HSE06+BSE run on SrPbMo₂O₈ (I4̄), -1.6% uniaxial strain along [001] finished: energy of the lowest bright exciton = 3.703 eV, refractive index at 589 nm with excitons = 2.278
DFT (LDA) run on Cd₄SSeTe₂ (I4̄2m) finished: formation energy = -0.4 eV/atom
HSE12 run on Pt₈Cu (I4/mmm) finished: volume = 15 Å³/atom
DFT (PBEsol) run on Ga4Al2As3Sb3 (P3m1), -1.5% biaxial strain in the (0001) plane finished: energy relative to the unstrained cell = 5.074 meV/atom, mean in-plane stress, positive in tension = -2.071 GPa
DFT (PBEsol) run on ZnVAlO₄ (Imma), spins ferromagnetic finished: formation energy = -2.4 eV/atom
hybrid DFT (HSE06) run on Tl₂CdPbS₄ (P4/nbm) (remark: doubtful: it includes the strain energy of another functional's geometry) finished: energy relative to the I-42m order = 4.013 meV/atom
SevenNet-l3i5 (machine-learned potential) run on CdGeTeO6 (P312) finished: shear modulus (Hill average) = 46.58 GPa, Young's modulus (Hill average) = 122.5 GPa, elastic constant C11 = 243.7 GPa, elastic constant C12 = 117.0 GPa, elastic constant C13 = 57.81 GPa, elastic constant C33 = 124.4 GPa
N12 run on Ca₄ZnPb₂ (R3̄m), on the lattice of Ca4HgPb2 finished: elastic constant C44 = 17.68 GPa, Poisson's ratio (Hill average) = 0.218, longitudinal speed of sound in a polycrystal = 3.318 km/s, transverse speed of sound in a polycrystal = 1.992 km/s, elastic Debye temperature = 207.2 K